hexagonal La2O3 in P-3m1, Si on La's site next to interstitial O, charge 0, spin 1/2, about C1 symmetry, nucleus: La with 8 O at 2.40 to 2.80 Å, 2.79 Å from the atom with the most spin, mean of 2 alike | DFT-HSE06 (remark: this charge is never the stable one) | net spin on the atom (in its Voronoi cell) -0.007 electrons | net p spin on the atom (in its PAW sphere) -0.001 electrons | net d spin on the atom (in its PAW sphere) -0.003 electrons | net f spin on the atom (in its PAW sphere) -0.001 electrons
rock salt AlN with Zn on 4.17% of the cation sites and O on 4.17% of the anion sites, stress-free, one quasi-random Al46Zn2N46O2 cell | HSE06 on r2SCAN+rVV10 geometries (remark: not checked against measurements) | highest filled level relative to the wurtzite phase's (aligned at the anions) 0.71 eV | lowest empty level relative to the wurtzite phase's (aligned at the anions) 1.44 eV
amorphous Ga-Zn mixed oxide with a molar Ga-to-Zn ratio of 5:1, O atom (bonded to 1 Ga and 2 Zn; 3.96 Å from the defect) at an O vacancy holding one H (charge +1; as H on metal; the missing O was bonded to 3 Ga; nearest metals Ga at 1.7 Å, Ga at 2.7 Å, Ga at 2.8 Å, Ga at 3.1 Å and Ga at 3.4 Å) | DFT-r2SCAN (remark: such values missed their lab check; a learned potential made the glass) | quadrupole coupling C_Q of ¹⁷O 5.03 MHz | field-gradient asymmetry η 0.67
Si dangling bond (backed by three C) with added OH near the interface of SiO2 on the polar faces of 4H-SiC (model 3), at a depth of 0.7 Å in 4H-SiC, measured from interface 1 between its Si face (0001) and SiO2 | DFT-HSE06 (remark: one site in one model; the site was built around H, so may be tight; a lower structure may be missing; its depth differs with its charge; not checked against measurements) | binding energy (positive if bound) relative to a free OH radical (charge 0 before and after) 5.43 eV | binding energy (positive if bound) relative to a free OH radical (Fermi level at the VBM of 4H-SiC) 3.88 eV | binding energy (positive if bound) relative to a free OH radical (Fermi level at mid-gap of 4H-SiC) 5.43 eV | binding energy (positive if bound) relative to a free OH radical (Fermi level at the CBM of 4H-SiC) 5.13 eV
wurtzite-type AlN(0001) layer contacted on both sides by grounded RhAl(110) electrodes, 8 cation planes thick, CsCl-type RhAl strained to fit the film, abrupt single-domain model, polarized from bottom to top, with one N moved from the film's outermost layer into the electrode at the top interface, one per 83 Å², neutral cell, planes counted from the interface that the polarization points away from | r2SCAN+rVV10 (remark: not checked against measurements; the electrode is strained by up to 6.4%) | mean cation Bader charge in cation plane 7 2.34 e | mean cation Bader charge in cation plane 8 2.13 e
gaseous ZnMe(SiMe3), name: methyl(trimethylsilyl)zinc | G0W0@ωB97X-D3(BJ)//ωB97X-D3(BJ) (remark: not checked against measurements) | binding energy of occupied level 8 (counted from the highest, with levels of like energy grouped) 16.4 eV | binding energy of occupied level 9 (counted from the highest, with levels of like energy grouped) 16.5 eV | binding energy of occupied level 10 (counted from the highest, with levels of like energy grouped) 21.7 eV | binding energy of occupied level 11 (counted from the highest, with levels of like energy grouped) 22.7 eV
non-crystalline Si3N4 with 4.3 F and 4.3 NH terminations per nm², surface Si atom (bonded to 4 N, and to O of the adsorbate; 1.5 Å below the adsorbate-free surface's top heavy atom) beside reacted acetic acid (split into C2H3O2 (on Si) and H (on N)), surface concentration Γ = 0.86 nm⁻² | r2SCAN+rVV10 (remark: one small patch, and a learned potential made the glass; the surface is metastable, as it has a lower form; other products may be lower) | shortest bond length Si-N 1.73 Å | longest bond length Si-N 1.92 Å | bond length Si-O (to the adsorbate) 1.80 Å
the reaction Ru(CH2CHCHCH2)(PhEt)* → Ru(CH2CHCHCH)(PhEt)* + H* on Ru(10-11), PhEt: ethylbenzene | harmonic transition-state theory on r2SCAN+rVV10//rev-vdW-DF2 (remark: the same calculation in rev-vdW-DF2 missed its lab check on barriers) | log10 of the backward rate constant in s⁻¹ (300 °C, per site at unit coverages) 9.2
germanium-I, substitutional Cu impurity, at the measured lattice, charge -1, spin 1, about C3v symmetry, nucleus: Ge with 4 Ge at 2.45 to 2.46 Å, 3.96 Å from the atom with the most spin, mean of 6 alike | DD-PBE0 on HSE06 geometries (remark: the ground state is unsure; probably depends on the cell's size; sensitive to the k-mesh; rough, as it's sensitive to the k-mesh; the isotropic part lacks core polarization) | isotropic ⁷³Ge hyperfine coupling a -3.27 MHz | axial ⁷³Ge hyperfine coupling b (A∥ = a + 2b) -1.06 MHz
Si/Ti-terminated (210) face of TiSi with one iridium atom substituted at a top-layer silicon site, axis convention b < c < a | RPBE on rescaled rev-vdW-DF2 geometries (remark: the same calculation in rev-vdW-DF2 missed its lab check on pure metals) | substitution energy (Ir taken from solid Ir, Si returned to solid Si) 0.91 eV | segregation energy (from the like site 5.0 Å deep, negative if this site is favored) 0.28 eV
a bilayer of SnSSe (S-Sn-Se from the bottom) on SnSSe (Se-Sn-S from the bottom) in AcB CbA stacking, sites lettered from the bottom, anions in capitals | DFT (LDA) (remark: not checked against measurements) | valence band maximum relative to the vacuum above -6.147 eV | conduction band minimum relative to the vacuum above -5.555 eV
parallel bilayer of CdCl2 on GaSe in AbbA AbC stacking, stacking notation starts at the bottom, capitals mark anions, common in-plane lattice imposed on the layers | HSE06-D3(BJ) on r2SCAN+rVV10 geometries (remark: not checked against measurements) | electrostatic potential step (vacuum above minus below) 26.0 mV
amorphous In-Ga-Zn oxide (In:Ga:Zn = 2:1:1), metal with a share of the trapped electrons at an O vacancy holding one H (charge -1; with two electrons trapped on metals) | r2SCAN ΔSCF (remark: not checked against measurements; a learned potential made the glass; without the cell's charged background, about 0.2 eV higher per unit of positive charge; most sites may ionize in a larger cell; some sites aren't minima in HSE06; some sites include a lasting rearrangement of the glass; most sites are probably less stable than at charge +1) | core-level In 3d binding-energy shift (relative to its element's mean in the defect-free film, lowest of 33 sites where that is In) -0.81 eV | core-level In 3d binding-energy shift (relative to its element's mean in the defect-free film, highest of 33 sites where that is In) 0.03 eV | core-level In 3d binding-energy shift (relative to its element's mean in the defect-free film, mean over the 8 sites where it's bonded to 3 O) -0.50 eV | core-level In 3d binding-energy shift (relative to its element's mean in the defect-free film, mean over the 14 sites where it's bonded to 4 O) -0.45 eV | core-level In 3d binding-energy shift (relative to its element's mean in the defect-free film, mean over the 3 sites where it's bonded to 4 O and 1 H) -0.31 eV | core-level In 3d binding-energy shift (relative to its element's mean in the defect-free film, mean over the 5 sites where it's bonded to 5 O) -0.61 eV
tin-doped Ga2O3 in the α (R-3c) phase (Sn on 6.25% of Ga sites, 2.6×10²¹ Sn atoms per cm³), non-SOC calculation, ordered array of neutral impurities, host at its undoped r2SCAN lattice constants | HSE06 on r2SCAN geometries (remark: not checked against measurements) | dopant scattering potential for electrons (rms matrix element times cell volume, between states 0.86 Å⁻¹ apart and 1.91 eV from the band edge) 110 eV Å³
ZnO(0001) (wurtzite, hydroxylated, 5.6 bridging OH/nm²), surface O atom (bonded to 2 Zn, and to Sn of the adsorbate; 0.2 Å above the adsorbate-free surface's top heavy atom) beside the adsorbed product of the step O-Sn(OMe)3* + H2O → O-Sn(OH)(OMe)2* + MeOH (earlier: Sn(OMe)4 monomer binds at O-H and loses OMe as MeOH), surface concentration Γ = 0.92 nm⁻² | PBEsol ΔSCF on r2SCAN+rVV10 geometries (remark: its lab check passed, but had no case like this; the slab has an unscreened polarization field; the slab's own field lowers the top's lines by roughly 0.2 eV against the substrate's; the product may have lower forms) | core-level O 1s binding energy (from the vacuum level of the adsorbate-free surface, calibrated to one measured line) 532.96 eV | core-level O 1s binding-energy shift (relative to the substrate's own line) -0.57 eV
CH3CHOH on Cp-precovered Ir(111) (1.9 Cp/nm²), surface cell area 1.61 nm² | rev-vdW-DF2 (remark: this method missed its lab check on clean surfaces; the layer has a lower arrangement that the search missed; the clean surface's cell may differ in width) | change in adsorption energy from the clean surface (positive if weaker) 0.15 eV
the aqueous cleavage of the Si-Si bond of SiF-Si at a corner of a ten-atom cage cut from silicon and capped with H, as on a (111) face (a cluster model of silicon) by acid hydrolysis with H3O⁺, 3 further explicit waters, etchant at 1 mol/L, associative path | LC-ωPBE-D3(BJ)/SMD//B3LYP-D4 (remark: this method missed its lab check; in ωB97M-V/SMD it lies below a neighboring minimum, so is no barrier from that side; probably too high, as the hydronium must stay beside the bond) | Gibbs energy of the third transition state relative to the separated reactants (2 H transfers, 25 °C) 178.1 kJ/mol
SiCl2/Rh(100) | detailed balance with unit sticking on optB88-vdW//rev-vdW-DF2 (remark: the same calculation in rev-vdW-DF2 missed its lab check on binding energies; some starts fell apart, so it may be short-lived) | log10 of the desorption rate constant in s⁻¹ (200 °C) -19.6 | log10 of the desorption rate constant in s⁻¹ (300 °C) -13.3 | log10 of the desorption rate constant in s⁻¹ (400 °C) -8.9
diffusion of the Si vacancy along the coincidence interface of Si-terminated NiSi2(111) with Ta-terminated WC-type TaN(0001), coincidence-site match of 7:12 surface cells, θ = 10.9°, TaN strain -1%, -1% | DFT-r2SCAN (remark: this method missed its lab check; an idealized interface) | segregation energy from the same defect in bulk NiSi2 (negative if bound) 0.18 eV
gas-phase ligand exchange between MoCl4 and GeH4 to form MoHCl3 and GeH3Cl | PBE0-D3(BJ)//ωB97X-D3(BJ) (remark: not checked against measurements) | reaction enthalpy at 298 K 41.3 kJ/mol
Zr(CH3)2* dissociation to Zr(CH2)(CH3)* + H* on the (110) face of Al-terminated D0₂₃ (ZrAl3-type) ZrAl3 | RPBE//rev-vdW-DF2 (remark: this method puts whole depositions too far uphill) | reaction energy (each species adsorbed separately) 0.26 eV
OH-terminated α-cristobalite SiO2(101) with 4.9 single Si-OH groups per nm², band of the O-H stretch of weakly hydrogen-bonded OH bonded to Si and Zn (one mode per cell) at the reacting site before the step Zn-O-H* + Hf(NMe2)4 → Zn-O-Hf(NMe2)3* + HNMe2 (earlier: ZnMe2 binds at O-H and loses Me as CH4, then H2O replaces the grafted group's Me with OH, releasing CH4), cell area 1.6 nm² | rev-vdW-DF2 (remark: such values missed their lab check in r2SCAN+rVV10) | harmonic wavenumber 3527 cm-1
2H-aluminium nitride, As incorporated on the N sublattice, total magnetic moment 1 μB for q = +3 and 2 μB for q = +2 | HISS (remark: the spin is unsure; a lower electronic state was found; such values missed their lab check) | relaxation energy (charge +3, from the geometry of charge +2) 1.38 eV | relaxation energy (charge +2, from the geometry of charge +3) 2.87 eV
amorphous Ga2O3, O atom (bonded to 3 Ga at 1.83 to 1.93 Å), defect-free, quenched sample 6 | r2SCAN with semicore states (remark: such values missed their lab check; a learned potential made the glass) | quadrupole coupling C_Q of ¹⁷O 5.66 MHz